Computed values

DFT-HSE06 gives FeNiPt8 (space group P2/m) (remark: doubtful) an energy of mixing from FePt4 and NiPt4 in the R-3m structure of -17.07 meV/atom.